Q: What does HISS give for a regular Si-O bond near the interface of nitrided SiO2 on Si0.75Ge0.25(110) strained to Si (0.0 Å into the amorphous SiO2 from interface 1, total charge 0, reaction: among the atoms of Si-O + H2, a step that breaks H-H and forms Si-H and O-H) (remark: one path at one site in one model; not checked against measurements)?
A: The energy of the initial state relative to the neutral site alone and H2 in the gas is 0.48 eV and the energy of the final state relative to the neutral site alone and H2 in the gas is 1.69 eV.